W (tungsten) [Im$\bar{3}$m], exchange of a solute Cr atom with a neighboring W vacancy, hop length 2.74 Å, hop vector (0.5, 0.5, 0.5) in units of the lattice vectors a, b, c by PBEsol + a wind-force scattering model (remark: the same calculation in r2SCAN missed its lab check; the functionals differ widely; its sign is often wrong in transition metals) -> wind effective charge–resistivity product K for current along the hop direction (negative if the atom is pushed with the electrons) -127 μΩ·cm
gas-phase reaction SeCl2 + H2O → SeCl(OH) + HCl by transition-state theory on r2SCAN-D4//PBE0-D3(BJ) (remark: not checked against measurements; the barrier from the reactants' complex may be much higher) -> lg(k′/s⁻¹) at 200 °C and 100 Pa coreactant partial pressure, pseudo-first-order -4.6, lg(k′/s⁻¹) at 300 °C and 100 Pa coreactant partial pressure, pseudo-first-order -3.4, lg(k′/s⁻¹) at 400 °C and 100 Pa coreactant partial pressure, pseudo-first-order -2.5
dissociative electron attachment to gas-phase VO(OH)$_{2}$ yielding V(OH)$_{2}$⁻ + O by PBE0-D3(BJ)//ωB97X-D3(BJ) (remark: not checked against measurements; a ground state's spin is unsure) -> thermodynamic energy threshold E$_{thr}$ at 0 K 5.61 eV
α-cristobalite SiO2(101) with 4.9 single silanols per nm², band of the O-H stretch of hydrogen-bonded OH bonded to Si (the higher in wavenumber of 2 such; one mode per cell) at the reacting site after the step O-H* + SiMe2(NMe2)2 → O-SiMe2(NMe2)* + HNMe2, 1.6 nm² cell by rev-vdW-DF2 (remark: not checked against measurements; the product may have lower forms) -> IR intensity per cell with the field normal to the surface 0.3 km/mol
amorphous In-Zn oxide (In:Zn = 2:1), O atom (bonded to 4 In; 2.95 Å from the defect) at an O vacancy (charge 0; the missing O was bonded to 3 In; nearest metals In at 1.4 Å, In at 2.1 Å, In at 2.4 Å, In at 3.3 Å and In at 3.3 Å) by LAK on r2SCAN geometries (remark: such values missed their lab check; a learned potential made the glass) -> oxygen-17 quadrupolar coupling C_Q -2.13 MHz
LaGa$_{6}$ [P4/nbm], r2SCAN-relaxed structure by DFT-PBEsol -> ballistic-limit conductance per cross-sectional area, current crossing the (001) plane 0.192 ×10¹⁵ S/m², ballistic-limit conductance per cross-sectional area, current crossing the (100) plane 0.297 ×10¹⁵ S/m², ballistic-limit conductance per cross-sectional area, current crossing the (110) plane 0.325 ×10¹⁵ S/m², ballistic-limit conductance per cross-sectional area, current crossing the (101) plane 0.271 ×10¹⁵ S/m², ballistic-limit conductance per cross-sectional area, current crossing the (111) plane 0.299 ×10¹⁵ S/m²
CoSi$_{2}$ (cobalt disilicide) [Fm$\bar{3}$m], freestanding 0.61 nm (111) film, 6 atomic layers thick, terminated on each side by Si 0.77 Å above the next Co plane before relaxation, ordered top-side N adsorption at 8.2×10¹⁴ atoms/cm² by DFT-r2SCAN (remark: this method missed its lab check on elements' work functions; the adsorbed layer is unstable against desorbing as molecules) -> mean work function φ (upper and lower surfaces) 5.52 eV
a-InGaZnO (In:Ga:Zn = 2:1:3) with one O atom replaced by N, at an O site originally bonded to Ga at 1.86 Å, Zn at 1.95 Å, Ga at 1.95 Å by DFT-r2SCAN (remark: a learned potential made the glass; not checked against measurements, and a related check on crystals missed; a single hole may be bound too weakly; one site in one model) -> effective two-electron correlation energy (U_eff) -0.22 eV
single germanium solute atom on a substitutional site 4.6 Å below the (100) surface of molybdenum by RPBE on rescaled rev-vdW-DF2 geometries (remark: the same calculation in rev-vdW-DF2 missed its lab check on pure metals) -> ΔE$_{sub}$ (Ge from Ge(s), Mo to Mo(s)) 0.47 eV
gaseous SiH3(tBu), name: (tert-butyl)silane by ωB97X-D3(BJ) -> distance from the silicon centre to a ligand hydrogen atom 1.490 Å, distance from the silicon centre to a ligand carbon atom 1.883 Å, C–Si–H valence angle 110 °, H-Si-H bond angle 109 °
gas-phase proton-transfer reaction SiBr$_{4}$ + CH$_{3}$OH → SiBr$_{3}$OCH$_{3}$ + HBr by r2SCAN-D4//ωB97X-D3(BJ) (remark: the same calculation in ωB97M-V missed its lab check on activation energies) -> activation enthalpy at 298 K relative to the separated reactants on the singlet surface 51.4 kJ/mol
the gas-phase dissociative ionization e⁻ + Ta(NtBu)Br2 → TaBr2⁺ + NtBu + 2 e⁻ by B2GP-PLYP-D3(BJ)//ωB97X-D3(BJ) (remark: not checked against measurements) -> thermodynamic energy threshold E$_{thr}$ at 0 K 14.06 eV
Si–O bond-breaking reaction of Si(OH)$_{3}$-OHf(OH)$_{3}$ (a molecular model of hafnium silicate) with HF and H$_{3}$O⁺ acting together in water, 3 additional explicit water molecules, 1 M preassociated etchant, alternative associative pathway, not the lowest path found by LC-ωPBE-D3(BJ)/SMD//B3LYP-D4 (remark: this method missed its lab check; the metal has fewer neighbors than in many solids, so may react far more easily than its film; the metal may hold too few waters; forms with a further bridge, which can be much lower, were left out) -> maximum Gibbs energy rise from the reactants or any minimum to a later transition state at 25 °C 71.4 kJ/mol
low-density non-crystalline InGaZnO$_{4}$ (mass density 4.75 g/cm³), In atom (bonded to 4 O; to 5 O without the defect; 2.86 Å from the defect) at an O vacancy (charge +2; the missing O was bonded to 2 In and 1 Zn; nearest metals Zn at 2.4 Å, Zn at 2.8 Å, In at 2.9 Å, Ga at 3.9 Å and Zn at 4.0 Å) by DFT-r2SCAN (remark: such values missed their lab check, which had only other elements; a learned potential made the glass; includes a lasting rearrangement of the glass; the sign means little, as η is near 1) -> C_Q(¹¹⁵In) 249 MHz, asymmetry parameter of the nuclear quadrupole interaction 0.95
C [Fd-3m], in biaxial tension in (100), equal strains in the plane, free along its normal by RPBE -> true stress averaged over the two in-plane directions at ε$_{biax}$ = 12% 84.8 GPa, true stress averaged over the two in-plane directions at ε$_{biax}$ = 14% 91.6 GPa, true stress averaged over the two in-plane directions at ε$_{biax}$ = 16% 96.9 GPa, true stress averaged over the two in-plane directions at ε$_{biax}$ = 18% 100.8 GPa, true stress averaged over the two in-plane directions at ε$_{biax}$ = 20% 103.4 GPa, true stress averaged over the two in-plane directions at ε$_{biax}$ = 22% 105.1 GPa
third intermediate in the aqueous cleavage of the Si-O bond of Si(OSiH3)2Cl-OSiH3 (a cluster model of SiO2) by water, 3 further explicit waters, in pure water, associative path; at this point: adduct by B3LYP-D4/C-PCM -> Si–O(leaving group) distance 1.866 Å
bare MgO(100), etch step Cl2(g) → Cl (on 1 Mg) + Cl (on 1 O) (Cl2 breaking its Cl-Cl bond), 1.41 nm² cell by r2SCAN+rVV10 -> position of the slab's highest filled level prior to reaction, with the vacuum level set to zero -5.46 eV, lowest unoccupied level of the slab relative to the vacuum level before reaction -1.39 eV, change in outward dipole moment per cell from the initial surface to the transition state -0.80 e Å
SiHCl2 adsorbed on Si-terminated TiSi(210) (axes b < c < a) by RPBE//rev-vdW-DF2 (remark: the same calculation in rev-vdW-DF2 missed its lab check) -> formation energy relative to HCl(g), SiH$_{4}$(g) and H$_{2}$(g) -1.87 eV
AlN (aluminum nitride), defect pair of Y substituting for Al and an Al vacancy (YAl–VAl), total magnetization (μB): 1 for q = -2, 0 for q = -3, metastable minimum for q = -2 by HISS + one-dimensional multiphonon theory with HSE06 coupling (remark: from an extrapolated curve; other routes probably dominate; such values missed their lab check badly, and real capture can be far faster) -> direct MPE hole capture cross section at 300 K (initial charge -3) 9.4e-24 cm²
bare Ta(110), ordered monolayer of the thiol C10H5F17S (R-SH → RS* + ½ H2, R = 1H,1H,2H,2H-perfluorodecyl), 3.72 molecules per nm², 2 per cell by BEEF-vdW on rev-vdW-DF2 geometries (remark: this kind of calculation missed its lab check; such changes were mostly too negative) -> coating-induced work function change -0.09 eV
RhSi [Pnma] by DFT-r2SCAN (remark: not checked against measurements) -> ρ₀λ product along a (constant mean free path approximation) 109 ×10⁻¹⁶ Ω m², product of bulk resistivity and electron mean free path for current along b, with constant mean free path 15.8 ×10⁻¹⁶ Ω m², c-axis ρ₀λ figure of merit in the constant-mean-free-path approximation 30.5 ×10⁻¹⁶ Ω m², (ρ₀λ)_avg, average over transport directions, constant mean free path 28.5 ×10⁻¹⁶ Ω m²
amorphous In-Ga oxide (In:Ga = 3:1), O atom (bonded to 2 In and 1 Ga; 2.67 Å from the defect) at an O vacancy holding one H (charge -1; as H on metal; the missing O was bonded to 3 In and 1 Ga; nearest metals Ga at 1.3 Å, In at 1.7 Å, In at 2.6 Å, In at 2.6 Å and In at 3.7 Å) by DFT-r2SCAN (remark: such values missed their lab check; a learned potential made the glass; metals trap two of the electrons, and in HSE06 such forms are almost never as stable as charge +1) -> oxygen-17 quadrupolar coupling C_Q 5.55 MHz, asymmetry parameter of the nuclear quadrupole interaction 0.32
polar orthorhombic (Pca21) HfO2 with Bi on 6.25% of the cation sites and compensating vacancies on 1.56% of the O sites, stress-free, one quasi-random Hf30Bi2O63 cell, single domain, axis 1 the long one and 3 along the polarization as counted from fluorite by DFT-r2SCAN (remark: not checked against measurements) -> 33 component of the piezoelectric strain tensor d -1.3 pm/V, 31 component of the piezoelectric strain tensor d -4.8 pm/V, 32 component of the piezoelectric strain tensor d -2.0 pm/V, 15 component of the piezoelectric strain tensor d -4.7 pm/V, 24 component of the piezoelectric strain tensor d 6.2 pm/V, d33,f (clamped film, along c) -3.27 pm/V
near-interface H interstitial in Si$_{4}$O$_{5}$N$_{2}$/Si(001), distance to interface 1 = 0.5 Å, in a-Si$_{4}$O$_{5}$N$_{2}$, CN(Si) = 1 at q = +1, CN(Si) = 1 at q = -1 by HISS (remark: one site in one model; includes a wider rearrangement of the stack; not converged with the cell's size; the same calculation in HSE06 missed its lab check) -> defect level (+1/-1) above E$_{V}$ of silicon 0.77 eV
amorphous In-Zn-O with In:Zn = 1:3, O atom (neighbours Zn at 1.99 Å (which has 4 O), Zn at 2.04 Å (5 O), Zn at 2.05 Å (5 O), In at 2.14 Å (5 O); 3.56 Å from the defect) at an O vacancy (charge 0; the missing O was bonded to 2 In and 2 Zn; nearest metals In at 1.7 Å, Zn at 2.3 Å, In at 2.5 Å, Zn at 2.6 Å and Zn at 3.1 Å) by r2SCAN with half a core hole (remark: such values missed their lab check; a learned potential made the glass; it may ionize in a larger cell; includes a lasting rearrangement of the glass) -> ΔE$_{onset}$ (O K-edge XAS, relative to the same atom without the defect) -0.46 eV, defect-induced shift of the same atom's O K-edge absorption centroid 0.13 eV
the aqueous equilibrium [CeF(H2O)7]³⁺ ⇌ [CeF(OH)(H2O)6]²⁺ + H⁺ by ωB97M-V/C-PCM//B3LYP-D4 with no outer waters and a literature proton hydration energy (remark: the same calculation in ωB97M-V/SMD missed its lab check) -> acid dissociation constant (pKa) at 25 °C -16.2
4-atom silver nucleus on the clean TiC(100) surface, lowest-energy geometry found, no chemical reaction with the support by r2SCAN+rVV10 (remark: this method missed its lab check) -> cluster binding energy per atom vs. separated adatoms on the surface (positive = bound) 0.54 eV, E_(N−1) + E$_{1}$ − E$_{N}$ (adsorbed clusters and isolated adatom) 0.69 eV, energy per atom relative to the bulk metal 0.81 eV, average energy per atom needed to remove all atoms of the cluster from the surface to vacuum as free atoms 2.36 eV, energy required to break up into separate 2- and 2-atom clusters on the surface 1.15 eV
HfO$_{2}$-on-SiO$_{2}$ dielectric stack on the (001) surface of silicon, Si atom (bonded to 1 F at 1.60 Å, 1 O at 1.65 Å and 2 Si at 2.30 to 2.32 Å; bonded to the added F; 0.7 Å into the Si from the Si/SiO2 interface at the channel's upper face) at a Si dangling bond (backed by two Si and one O) with added F (charge 0; 0.2 Å into the Si from the Si/SiO2 interface at the channel's upper face) in a stack by r2SCAN ΔSCF on HSE06 geometries (remark: atoms' shifts narrowly missed their lab check; one small model of the interface; the frozen core made Si's shifts 12% too large in test molecules) -> E$_{B}$(Si 2p, with defect) − E$_{B}$(Si 2p, same atom without defect) 0.92 eV
free-standing rs-ZnO(110) (bulk space group Fm-3m, thickness of 16 cation layers), clean surface by one-shot HSE06 on r2SCAN+rVV10 orbitals and geometries (remark: not checked against measurements; the k-mesh can miss a band edge) -> bulk-referenced electron affinity (average of the two surfaces) 3.87 eV
(0001) LaF$_{3}$, reaction La(NMe2)2* + F* + HNMe2(g) → La(NMe2)3* + HF(g) at a top La atom (originally bonded to 9 F), periodic surface cell, 1.33 nm² in area by RPBE//r2SCAN+rVV10 (remark: not checked against measurements; a state may be metastable) -> reaction energy of the ligand's uptake 2.91 eV
the gas-phase dissociative ionization e⁻ + IrClBr2 → IrBr2⁺ + Cl + 2 e⁻ by CCSD(T)//ωB97X-D3(BJ) (remark: not checked against measurements; a ground state's spin is unsure) -> thermodynamic energy threshold E$_{thr}$ at 0 K 12.15 eV
ZrCp(NMe2)3 adsorbed on chlorinated monoclinic HfO2(-111), with 2.3 terminal Cl and 6.9 bridging Cl per nm², undissociated, 0.76 molecules/nm² by r2SCAN+rVV10 -> shortest nonbonded H···Hf distance between adsorbate H and surface Hf 3.38 Å, largest Zr-C bond length change upon adsorption -0.073 Å, largest Zr-N bond length change upon adsorption 0.027 Å, largest C-H bond length change upon adsorption -0.014 Å